DFT results

LDA run on wurtzite Al0.67Sc0.33N with B on 16.7% of the cation sites, (0001) film at 0% biaxial strain, one quasi-random Al24Sc16B8N48 cell (remark: not checked against measurements) finished: c-axis longitudinal speed of sound under open-circuit conditions = 8.30 km s⁻¹
optB88-vdW//rev-vdW-DF2 run on the reaction Ta(CH3)(NH2)Cl2* → Ta(CH3)(NH)Cl2* + H* on N-terminated ε-TaN(10-11) (remark: the same calculation in rev-vdW-DF2 missed its lab check) finished: reaction barrier measured from the adsorbed reactant = 1.05 eV
rev-vdW-DF2 with HSE06 band edges run on rutile TiO2 (P42/mnm), Pt on Ti's site, with the pure elements as reservoirs (remark: not checked against measurements) finished: energy of defect formation with the Fermi level at the gap centre = 7.88 eV, stable charge state q at midgap EF = 0.00 e
r²SCAN run on monoclinic hafnium(IV) oxide (No. 14), Co_{i} center, total spin moment of 0 μB in the -1 charge state and 1 μB in the -2 charge state (remark: a lower electronic state was found; one charge is never the lowest (negative U); other motions may carry the capture; the carrier changes its orbital on the way; one vibration describes it poorly; one charge would lose its carrier to a band; the host also self-traps holes; from an extrapolated curve; such barriers missed their lab check, and real ones can be far lower) finished: hole capture barrier from Marcus theory (initial charge state -2) = 0.64 eV
optB88-vdW//rev-vdW-DF2 run on the reaction CH2C* → CHC* + H* on Mo(110) (remark: not checked against measurements) finished: reaction energy at infinite separation of the adsorbed species = -0.90 eV
PBEsol on r²SCAN+rVV10 geometries run on anatase TiO2 with 1 Ba for Ti and 2 F for O in 16 formula units, lowest arrangement found, stress-free, space group P-4m2, the ideal anatase cell's axes a ≤ b (remark: this method missed its lab check) finished: electronic dielectric constant along a = 6.20, clamped-ion permittivity along the b axis = 6.20, high-frequency relative permittivity parallel to the c axis = 5.86
r²SCAN+rVV10 run on Ca and Ta co-doped wurtzite AlN (8.33% and 4.17% of cation sites, respectively), stress-free, Al42Ca4Ta2N48 SQS supercell, one configuration (remark: not checked against measurements) finished: lattice parameter a = 3.177 Å, c-axis lattice constant = 5.033 Å
transition-state theory on r²SCAN-D4//PBE0-D3(BJ) with Lindemann falloff run on gas-phase reaction SiH4 → SiH2 + H2 (remark: the same calculation in ωB97M-V missed its lab check on main-group rates; the saddle lies below the separated products) finished: log10 k(T, p) in s⁻¹ for T = 300 °C, p = 100 Pa, bath gas N2 = -10.5
RPBE at r²SCAN's lattice run on monoclinic indium gallium zinc oxide (No. 10), Al_{Zn}–O_{i}, Ga and Zn ordered in rows, charge +1, C1 symmetry, local vibrational mode: the 2nd highest of 4, an asymmetric Ga-O-Al stretch (remark: its lab check passed, but had no case like this; may lie within the host's longitudinal optical band) finished: harmonic vibrational wavenumber = 724 cm-1
r²SCAN+rVV10//rev-vdW-DF2 run on the reaction ZrI2* + H* → ZrI* + HI* on Si-terminated ZrSi2(021) (axes c < a < b) (remark: this method puts whole depositions too far uphill) finished: reaction energy at infinite separation of the adsorbed species = 2.17 eV
r²SCAN on r²SCAN+rVV10 geometries run on hydroxylated monoclinic ZrO2(-111) surface (4.5 bridging OH/nm²), reacted Hf(NEtMe)4 (turned into C12H33HfN4 (with H from the slab, on O and Zr)), surface coverage 0.75 nm⁻² (remark: other products may be lower) finished: vacuum level (VL) shift due to the adsorbate, referenced to the adsorbate-free surface = -0.51 eV
PBEsol on HSE06 geometries run on B4 zinc monoxide, N_{i} center, charge +1, spin 1, about Cs symmetry, nucleus: O with 4 Zn at 1.91 to 1.99 Å, 3.75 Å from the atom with the most spin, mean of 2 alike finished: ¹⁷O isotropic hyperfine coupling constant = -2.50 MHz, anisotropic part b of the ¹⁷O hyperfine interaction (A∥ = a_iso + 2b) = -0.90 MHz, electric quadrupole interaction constant eQV_zz/h of O-17 = -1.10 MHz, N↑ − N↓ in the atom's Voronoi cell = 0.010 electrons
ωB97M-V//ωB97X-D3(BJ) run on MoOF2 → MoF2 + O (gas phase) (remark: not checked against measurements) finished: energy required to break the bond at T = 0 K = 6.64 eV
CCSD(T)//ωB97X-D3(BJ) run on gas-phase ion-pair formation e⁻ + SnH2(NMe3) → SnH2⁻ + NMe3⁺ + e⁻ (remark: not checked against measurements) finished: thermochemical threshold Eth(0 K) = 7.74 eV
r²SCAN run on hexagonal gallium mononitride (No. 186), substitutional Si on the Ga site at a perfect basal ⟨a⟩ screw dislocation, Burgers vector 1/3⟨11-20⟩, line along ⟨11-20⟩, core structure: shuffle set, in the middle of a six-membered ring, one defect per 12.7 Å of line finished: nearest-neighbour distance of Si in the bulk, charge state +1 = 1.78 Å, net charge on the silicon atom from Löwdin population analysis, for the bulk defect with total charge +1 = 1.46 e
PBE0-D3(BJ)/SMD//B3LYP-D4 run on aqueous Si-Si bond oxidation reaction SiH(SiH3)2-SiH3 + Cl2 (cluster model of silicon), +3 explicit H2O, 1 M etchant, 1-step oxidation (remark: this method missed its lab check) finished: Gibbs free energy of the reactant complex relative to the separated reactants at 25 °C = 29.6 kJ mol⁻¹, Gibbs energy of the transition state relative to the separated reactants (Si-Cl forms, Si-O forms, Si-Si breaks, Cl-Cl breaks and H transfer, 25 °C) = 77.7 kJ/mol, ΔG(separated reactants → product complex) at 25 °C = -330.6 kJ mol⁻¹
HSE06 ΔSCF on r²SCAN+rVV10 geometries run on amorphous Al2O3 with 7.2 OH groups/nm², O atom (bonded to C, and to Al of the surface) of intact adsorbed butanal, surface coverage 0.90 nm⁻² (remark: one small patch, and a learned potential made the glass; the surface is metastable, as it has a lower form; less sure, as electrons probably drifted into a level that the hole pulls down) finished: O 1s XPS peak position on a binding-energy scale zeroed at the adsorbate-free surface's vacuum level and calibrated with one measured line = 538.80 eV, O 1s CLS relative to the substrate component = 2.81 eV
PBEsol ΔSCF on HSE06 geometries run on amorphous HfO2 film on amorphous In3GaZn2O8, O atom (bonded to 1 Zn at 1.96 Å and 3 In at 2.12 to 2.37 Å; 6.4 Å into the amorphous In3GaZn2O8 from the interface) in a stack (remark: atoms' shifts narrowly missed their lab check; one small model of the interface) finished: ΔEB(O 1s) referenced to the average line position inside the a-In3GaZn2O8 layer = -0.06 eV, ΔEB(O 1s, initial state) relative to the amorphous In3GaZn2O8 interior mean = 0.15 eV, screening contribution to the O 1s binding energy shift relative to the average in the amorphous In3GaZn2O8 interior = -0.21 eV
transition-state theory on HSE06-D3(BJ)//r²SCAN+rVV10 run on amorphous MoO3 with an OH density of 4.1 nm⁻², as a model of native Mo oxide, trimethoxy(propyl)silane adsorbed, in-plane cell area 1.46 nm² (remark: not checked against measurements; one patch of a glass that a learned potential made) finished: molecular desorption activation energy from the local Arrhenius slope at 250 °C = 1.00 eV, common logarithm of k_des in s⁻¹ for the molecularly adsorbed species leaving intact at 150 °C = 7.8, common logarithm of k_des in s⁻¹ for the molecularly adsorbed species leaving intact at 250 °C = 10.1, common logarithm of k_des in s⁻¹ for the molecularly adsorbed species leaving intact at 350 °C = 11.6, common logarithm of k_des in s⁻¹ for the molecularly adsorbed species leaving intact at 450 °C = 12.7
r²SCAN molecular dynamics run on bare W(100) surface, one impact of a neutral 8 eV He atom, target at 0 K, bombarded at normal incidence, line of incidence 1.81 and 1.89 Å from two W atoms in the top surface plane, depth zero at the highest host atom, negative on the vacuum side (remark: one trajectory, not a mean) finished: E_kin of the projectile at 0.7 fs = 7.94 eV, E_kin of the projectile at 4 fs = 7.81 eV, E_kin of the projectile at 7.4 fs = 7.49 eV, E_kin of the projectile at 10.8 fs = 6.80 eV, E_kin of the projectile at 14.6 fs = 5.28 eV, E_kin of the projectile at 19.1 fs = 3.21 eV
ωB97X-D3(BJ) run on gaseous C2F5I, name: pentafluoroiodoethane finished: minimum Hirshfeld charge on a single F atom = -0.07 e, most positive Hirshfeld charge on a single F atom = -0.06 e, minimum Hirshfeld charge on a single C atom = 0.08 e, most positive Hirshfeld charge on a single C atom = 0.18 e, I Hirshfeld charge = 0.05 e
r²SCAN run on one added water molecule (whole or as two hydroxyls) in amorphous In-Ga oxide (In:Ga = 1:1), at a site beside a void where it rests at charge 0 as two hydroxyls, with O bonded to In at 2.12 Å, In at 2.17 Å, and O bonded to Ga at 1.99 Å, Ga at 2.09 Å, In at 2.27 Å (remark: a learned potential made the glass; not checked against measurements, and a related check on crystals missed; one site in one model; includes a lasting rearrangement of the glass) finished: total energy of the two-hydroxyl configuration minus that of the molecular configuration = -0.16 eV
r²SCAN-D4//PBE0-D3(BJ) run on gas-phase reaction AlHBr2 → AlHBr + Br (remark: not checked against measurements) finished: reaction enthalpy for bond cleavage at 298 K = 413.8 kJ mol⁻¹
RPBE ΔSCF on r²SCAN+rVV10 geometries run on pristine Co(0001), surface Co atom (bonded to H and 9 Co, and to P of the adsorbate; 0.1 Å above the adsorbate-free surface's top heavy atom; one of 2 alike) beside reacted PH3 (split into PH2 (on Co) and H (on Co)), surface coverage 1.19 nm⁻² (remark: its lab check passed, but had no case like this; other products may be lower; about the mean of a spin-split line) finished: Co 2p3/2 CLS relative to the substrate component = -0.03 eV
r²SCAN run on S replacing Si at the (112)[1-10] STGB in C11b WSi2, on an Si site in the boundary plane, one solute per 0.82 nm² (remark: not checked against measurements; the solute relaxes over 1 Å off that site) finished: energy change on moving the solute from a substitutional site in bulk WSi2 to the segregation site = -2.20 eV
ωB97M-V//ωB97X-D3(BJ) run on gaseous GaMe(iPr), name: isopropyl(methyl)gallium (remark: not checked against measurements) finished: vertical ionization potential = 6.76 eV, adiabatic ionisation energy = 5.76 eV, electron affinity (vertical) = 0.62 eV, adiabatic electron affinity (AEA) = 1.06 eV, vertical photodetachment energy of the anion = 1.34 eV
r²SCAN+SOC + Boltzmann transport with a constant mean free path run on Lu4C7 (P21/c), r2SCAN structure, axes a < c < b (remark: not checked against measurements; its Fermi surface is small, so slight doping could change this greatly; it has a gap, or nearly one, in some functional, so may be no metal) finished: three-axis-averaged transverse orbital Δρ/ρ(0) at Bℓ = 100 T nm (ℓ the mean free path) = 2.1 %, three-axis-averaged transverse orbital Δρ/ρ(0) at Bℓ = 1000 T nm (ℓ the mean free path) = 120 %, orbital contribution to the longitudinal magnetoresistance at Bλ = 100 T nm, averaged over x, y and z = 0.33 %, orbital contribution to the longitudinal magnetoresistance at Bλ = 1000 T nm, averaged over x, y and z = 2.3 %
r²SCAN+rVV10 run on SiMe3Cl adsorbed on α-cristobalite SiO2(101) with 4.9 single silanols per nm², associative (non-dissociative) adsorption at 0.61 nm⁻² finished: adsorbate net charge from Bader analysis = 0.04 e, VL shift upon adsorption = -0.52 eV
r²SCAN run on tetragonal ditantalum boride (No. 140), r²SCAN geometry (remark: the lattice has imaginary phonons at 295 K in one or more functionals) finished: ρ₀λ product along a (constant mean free path approximation) = 17.5 ×10⁻¹⁶ Ω m², product of bulk resistivity and electron mean free path for current along c, with constant mean free path = 7.48 ×10⁻¹⁶ Ω m², ρ·λ (constant-MFP model, with ρ taken as 3/Tr σ) = 12.1 ×10⁻¹⁶ Ω m²
r²SCAN run on amorphous In-Ga oxide (In:Ga = 2:1), O atom (of a hydroxyl; neighbours Ga at 1.91 Å (which has 5 O), Ga at 2.08 Å (5 O), In at 2.52 Å (6 O); H at 0.978 Å; 0.98 Å from the defect) at interstitial H (charge +1; as a hydroxyl; nearest metals Ga at 2.4 Å, In at 2.4 Å, Ga at 2.6 Å, Ga at 2.6 Å and In at 2.8 Å) (remark: such values missed their lab check; a learned potential made the glass; includes a lasting rearrangement of the glass; the sign means little, as η is near 1) finished: ¹⁷O C_Q = -4.76 MHz, electric-field-gradient (EFG) asymmetry η = 0.92
B2GP-PLYP-D3(BJ)//ωB97X-D3(BJ) run on gaseous C5Me5H, name: pentamethylcyclopentadiene finished: vertical ionization potential = 7.31 eV, adiabatic ionisation energy = 7.07 eV
transition-state theory on r²SCAN+rVV10 run on amorphous Si3N4 with 4.3 NH2 and 4.3 NH per nm², etch step (*N)3SiF + H2O(g) → (*N)2SiF(OH) + *NH (H2O breaking the Si-N back bond), starting geometry around one Si atom: Si-F bond of 1.59 Å, Si-N bonds of 1.73, 1.76 and 1.78 Å, in a cell of 1.16 nm² (remark: this method missed its lab check on barriers; its edge-sharing tetrahedra may be unusually reactive; one patch of a glass that a learned potential made; one site of one small amorphous model; the surface is metastable, as it has a lower form) finished: log10 of the pseudo-first-order rate constant in s⁻¹ per free site, from the gas at 1 Torr and 25 °C = -3.9, log10 of the pseudo-first-order rate constant in s⁻¹ per free site, from the gas at 1 Torr and 250 °C = -1.7, log10 of the pseudo-first-order rate constant in s⁻¹ per free site, from the gas at 1 Torr and 600 °C = -0.4, log10 of the first-order rate constant in s⁻¹ for reaction of the adsorbed reactant at 25 °C = -3.5, log10 of the first-order rate constant in s⁻¹ for reaction of the adsorbed reactant at 250 °C = 2.9, log10 of the first-order rate constant in s⁻¹ for reaction of the adsorbed reactant at 600 °C = 6.2